First-principles data

* YRuCu [Imma]: G0W0@r2SCAN hot-electron lifetime at 2 eV (G0W0) 5.5 fs, electron inelastic mean free path λ at 2 eV in the G0W0 approximation 1.5 nm, electron inelastic mean free path λ at 5 eV in the G0W0 approximation 0.63 nm, hot-hole lifetime at 2 eV (G0W0) 5.9 fs, hot-hole inelastic mean free path λ_h at 2 eV from one-shot GW 1.6 nm
* Nb2V3Si4 (1 0 -1) surface [P2_1/c]: r²SCAN E_surf 2.26 J/m^2